Calculated properties

crystal & case & method & magnesium-25 quadrupole coupling constant eQV_zz/h [MHz] & net spin within the atom's Voronoi cell [electrons] \\
\hline
magnesium oxide & Pt$_\text{Mg}$, charge +1, spin 1/2, about D4h symmetry, nucleus: Mg with 6 O at 2.02 to 2.11 Å, 4.28 Å from the atom with the most spin, mean of 2 alike & DD-PBE0 on HSE06 geometries & -4.30 & 0.010 \\